Crystal	System	Method	Remark	Result
non-crystalline Ga$_2$O$_3$	Ga atom (with a share of the trapped electrons; neighbours O at 1.88, 1.91 and 1.94 Å; nearest metal Ga at 2.50 Å; 1.63 Å from the defect) at an O vacancy (charge 0; the missing O was bonded to 3 Ga; nearest metals Ga at 1.5 Å, Ga at 1.6 Å, Ga at 2.1 Å, Ga at 3.2 Å and Ga at 3.4 Å)	LAK ΔSCF on r²SCAN geometries	not checked against measurements; a learned potential made the glass	Ga 2p core-level binding energy shift relative to the Ga average in the defect-free film -0.42 eV
SiO2 on the polar faces of GaN	Ga atom (bonded to 3 N at 1.93 to 1.94 Å; 1.9 Å from the defect's centre; 3.4 Å into the GaN from the interface at the Ga face (0001) of GaN) at an N vacancy (charge +1; 3.9 Å into the GaN from the interface at the Ga face (0001) of GaN) in a stack	r²SCAN ΔSCF on HSE06 geometries	atoms' shifts narrowly missed their lab check; one small model of the interface	Ga 2p CLS vs. the same atom with the defect absent 0.51 eV
amorphous In-Ga-O with In:Ga = 1:1	Ga atom (neighbours O at 1.82, 1.83, 1.88 and 1.90 Å; nearest metal Ga at 2.84 Å; 2.56 Å from the defect) at interstitial H (charge +1; as a hydroxyl; nearest metals Ga at 2.4 Å, Ga at 2.5 Å, Ga at 2.5 Å, Ga at 2.6 Å and In at 3.2 Å)	HSE06 ΔSCF on r²SCAN geometries	not checked against measurements; a learned potential made the glass; without the cell's charged background, about 0.2 eV higher per unit of positive charge	Ga 2p core-level binding energy shift relative to the Ga average in the defect-free film 0.19 eV
amorphous In-Ga-Zn-O (In:Ga:Zn = 1:4:1)	Ga atom (neighbours O at 1.82, 1.82, 1.89 and 1.93 Å; nearest metal Ga at 2.99 Å; 2.37 Å from the defect) at interstitial H (charge +1; as a hydroxyl; nearest metals Ga at 2.3 Å, Ga at 2.4 Å, Ga at 2.7 Å, Ga at 3.0 Å and Ga at 3.0 Å)	HSE06 ΔSCF on r²SCAN geometries	not checked against measurements; a learned potential made the glass; without the cell's charged background, about 0.2 eV higher per unit of positive charge	Ga 2p core-level binding energy shift relative to the Ga average in the defect-free film 0.40 eV